Calculated properties

| crystal | space group | system | method | remark | result | observed |
|---|---|---|---|---|---|---|
| hexagonal intermetallic UPd₂Ga₃ | P6/mmm | - | HISS | not the ground state | D(E) averaged from about 0.2 eV below to about 0.2 eV above EF 0.272 states/eV per atom; spin polarization around the Fermi energy -9.50 %; max. atomic spin moment ms 2.624 Bohr magnetons | UPd2Ga3 (BaB2Pt3 type, P63/mmc): ordered moment = 0.5 μB (for U, neutron diffraction) |
| rhombohedral YNiAl₄Ge₂ (yttrium nickel aluminum germanide) | R-3m | - | LDA | - | D(E) averaged from about 0.2 eV below to about 0.2 eV above EF 0.210 states/eV per atom | - |
| hexagonal PtAs (platinum arsenide) | P6₃/mmc | - | AM05 | - | D(E) averaged from about 0.2 eV below to about 0.2 eV above EF 0.471 states/eV per atom; average Fermi velocity 6.842 10⁵ m/s; G_VRH 27.46 GPa; Hill Young's modulus EH 77.98 GPa; elastic tensor component C11 195.3 GPa; elastic tensor component C12 141.2 GPa | - |
| cubic Ti₃GaC (titanium gallium carbide) | Pm-3m | +1.5% equibiaxial strain in (001) | HSEsol+SOC | - | D(E) averaged from about 0.2 eV below to about 0.2 eV above EF 0.449 states/eV per atom; total energy per atom referenced to zero strain 8.152 meV atom⁻¹; average in-plane normal stress (+ tensile, − compressive) 6.012 GPa | - |
| rhombohedral intermetallic Y₂AlCo₃ | R-3m | - | PBEsol | - | D(E) averaged from about 0.2 eV below to about 0.2 eV above EF 0.986 states/eV per atom | - |
| orthorhombic intermetallic ScNiAl₂ | Cmcm | - | N12 | - | D(E) averaged from about 0.2 eV below to about 0.2 eV above EF 0.465 states/eV per atom | - |
| monoclinic AsGa₃Sb₂ | Cm | - | AM05 | - | D(E) averaged from about 0.2 eV below to about 0.2 eV above EF 0.376 states/eV per atom | - |
| monoclinic ordered Sc₂S₀.₅Se₂.₅ | C2/m | uniaxially strained by +2.4% along [100], zero transverse strain | N12 | doubtful: the average over energy may be far from the value at the Fermi level itself, and can even change the other way | D(E) averaged from about 0.2 eV below to about 0.2 eV above EF 0.136 states/eV per atom | - |
| orthorhombic Cu₂Ge₃SiSr₂ | Amm2 | - | optB88-vdW | - | D(E) averaged from about 0.2 eV below to about 0.2 eV above EF 0.349 states/eV per atom | - |
| tetragonal intermetallic Ta₃Bi₄ | I4/mmm | lattice parameters set to Ta₃Sb₄ values | r²SCAN | - | D(E) averaged from about 0.2 eV below to about 0.2 eV above EF 0.491 states/eV per atom | - |
| trigonal Mo₃CrAl₂C₂ (molybdenum chromium aluminum carbide) | P3m1 | shear strain of +6.75% between the [1-100] and [11-20] directions | TPSS | - | D(E) averaged from about 0.2 eV below to about 0.2 eV above EF 0.689 states/eV per atom | - |
| monoclinic intermetallic Hf₂Co₃Ni₄ | C2/m | -2.4% equibiaxial strain in (010) | OFR2 | - | D(E) averaged from about 0.2 eV below to about 0.2 eV above EF 0.848 states/eV per atom; spin polarization around the Fermi energy -27.03 %; max. atomic spin moment ms 1.205 Bohr magnetons | - |
| monoclinic Hg₂SSe₂Sn₂Te | Cm | - | vdW-DF-C09 | - | D(E) averaged from about 0.2 eV below to about 0.2 eV above EF 0.192 states/eV per atom | - |
| fluorite-type PtSn₂ | - | -1.5% equibiaxial strain in (111) | r2SCAN+SOC | - | D(E) averaged from about 0.2 eV below to about 0.2 eV above EF 0.318 states/eV per atom; average Fermi velocity 8.311 10⁵ m/s; total energy per atom referenced to zero strain 3.767 meV atom⁻¹; average in-plane normal stress (+ tensile, − compressive) -1.864 GPa | - |
| Mn2CuSnS4 | I-42m | - | r²SCAN | - | D(E) averaged from about 0.2 eV below to about 0.2 eV above EF 0.447 states/eV per atom; max. atomic spin moment ms 4.078 Bohr magnetons | - |
| hexagonal hafnium monoxide | P-62m | - | PBEsol | - | D(E) averaged from about 0.2 eV below to about 0.2 eV above EF 0.033 states/eV per atom | - |